Compound; Space group; System; Functional; Remark; Result
Ga2 Mg1 N4 Sn1; I-42m, No. 121; vanadium-for-tin substitution, 1 of 4 replaced; HSE06; -; "calculated E_gap (HOMO-LUMO) 1.613 eV; largest on-site spin moment 0.982 Bohr magnetons"
Cd2 Cl6 Mg1; -; neutral chlorine vacancy (VCl) (next to 1 Cd and 2 Mg) in a sheet, 27-site supercell; MS1; -; "total spin moment ms of the cell 1 Bohr magnetons; largest on-site spin moment 0.290 Bohr magnetons"
Ta1 W3(010) surface; Immm, No. 71; film thickness 4.5 Å; LDA; -; N(E) within ~0.2 eV of EF 1.162 states/eV per atom
Ag10In3SnSb2; Pm; -; PBEsol; -; N(E) within ~0.4 eV of EF 0.319 states/eV per atom
C4 Ta1 Ti3; Cmmm, No. 65; manganese-for-titanium substitution (MnTi) (site 1 of 2), 1 of 12 replaced; SevenNet-0 (machine-learned potential); -; ΔE_sub 2.85 eV
C1 Sn1 Y2(11-20) surface; P6_3/mmc, No. 194; film thickness 9.0 Å; r²SCAN; -; WF 2.97 eV
Cd1 Cl6 Cs1 Tl1(11-20) surface; P312, No. 149; film thickness 13.6 Å; SCAN+rVV10; -; EA 5.12 eV
P5 Sc1 Y4; I4/m, No. 87; neutral oxygen interstitial (O_i), 30-site supercell; PBEsol; -; N(E) within ~0.4 eV of EF 0.138 states/eV per atom
ordered K0.5Li0.5CuBr2(001) surface; I222, No. 23; film thickness 4.2 Å; LDA; -; calculated band gap Eg 2.53 eV
Cd7 S3 Se1 Te3; R3m, No. 160; neutral tellurium vacancy (VTe) (site 1 of 3), 42-atom simulation cell, with respect to the elemental phases; r2SCAN+D3(BJ); doubtful: it includes the strain energy of another functional's geometry; formation energy 2.50 eV
Ba2 Mg3 O6 Sr1; C2, No. 5; -; rigid-ion Morse (force field); -; bulk modulus B 70 GPa
Al11 Fe1 La1; P-1, No. 2; neutral aluminum vacancy (VAl) (next to 10 Al), 26-atom simulation cell, with respect to the elemental phases; PBEsol; -; formation energy 0.24 eV
Co3 Rh1 Ru3; R3m, No. 160; -; PBEsol; -; atomic volume 12.2 Å³/atom
Ge7 S2 Te5; Cm, No. 8; neutral germanium vacancy (VGe) (site 1 of 7), 56-atom simulation cell, with respect to the elemental phases; vdW-DF3-opt1; doubtful: it includes the strain energy of another functional's geometry; formation energy 0.77 eV
ordered In0.5Ga0.5As0.375Sb0.625; Pmm2, No. 25; sulfur-for-antimony substitution (SSb) (site 2 of 5), 1 of 10 replaced; PBEsol; doubtful; ΔE_sub -0.39 eV
Bi2 O5 Si1; Cmc2_1, No. 36; -; HSE06; -; "strong-absorption onset (α = 10 μm⁻¹) 5.494 eV; reflectivity at 589 nm 13.03 %; refractive index n (λ = 589 nm) 2.130; k (589 nm) 0.000; refractive index n (λ = 193 nm) 2.593; k (193 nm) 1.271"
Ce3UB3C5; Pmm2; -; r²SCAN; -; N(E) within ~0.4 eV of EF 0.732 states/eV per atom
ordered BeMg2.5Zn0.5S4; C2, No. 5; -; SOGGA11; -; ΔE_mix vs. I-42m BeZn3S4 and I-42m BeMg3S4 1.036 meV per atom
ordered YIr2Ge1.5Si0.5; P-4m2, No. 115; -; HSE06; -; N(E) within ~0.4 eV of EF 0.382 states/eV per atom
ZrCoC; P-62m; -; PBEsol; -; "single-crystal elastic constant C13 205.6 GPa; single-crystal elastic constant C33 420.8 GPa; single-crystal elastic constant C44 149.7 GPa; largest on-site spin moment 0.570 Bohr magnetons; Voigt-Reuss-Hill Poisson ratio ν_VRH 0.327; longitudinal wave velocity of the polycrystalline aggregate 6.865 km s⁻¹"
Al1 Pt1 Sr2(11-20) surface; R3m, No. 160; film thickness 6.5 Å; HSE06; -; N(E) within ~0.2 eV of EF 0.645 states/eV per atom
B2 Mo5 P1; I4/mcm, No. 140; tantalum-for-molybdenum substitution (TaMo) (site 3 of 3), dopant: Ta, 10%; r2SCAN+SOC; -; N(E) within ~0.4 eV of EF 0.589 states/eV per atom
ordered Mg0.125Zn0.875S0.625Te0.375; Cm, No. 8; arsenic-for-sulfur substitution (AsS) (site 4 of 5), 1 of 10 replaced; SOGGA; -; "calculated largest eigenvalue gap in the neighborhood of the Fermi level 0.865 eV; calculated E_gap (HOMO-LUMO) 0.000 eV"
Al1 Nb2 Ru3(110) surface; P4/mmm, No. 123; film thickness 8.8 Å; r²SCAN; -; WF 4.47 eV